DFT results

With DFT (r2SCAN), we obtain for orthorhombic In₂GaBSb₂As₂ (Pmm2) an energy of formation of -0.02 eV per atom.
With WC, we obtain for Sn4STe3 (R-3m) (remark: doubtful: it includes the strain energy of another functional's geometry) an energy of formation of -0.32 eV per atom.